Calculated properties

Compound  System  Method  Remark  a_iso (91Zr, atom with the most spin, q = -1) [MHz]
O vacancy near the interface of Hf0.5Zr0.5O2/SiO2 on Si(001)  0.1 Å into the amorphous Hf0.5Zr0.5O2 from interface 2, the first interface of SiO2 with Hf0.5Zr0.5O2, at a site bonded to 1 Si + 2 Zr  DFT-HSE06  one site in one model; this method missed its lab check  -56.5